{"formula": "NaSnSbTe3", "sg": "P3m1", "xc": "DFT (r2SCAN)", "electronic dielectric constant": 20.09}
{"formula": "NaYHgS3", "sg": "P21/m", "xc": "r2SCAN+rVV10", "frequency of the lowest-lying optic mode at the zone centre [cm-1]": 39, "highest Γ-point phonon frequency including LO–TO splitting [cm-1]": 411}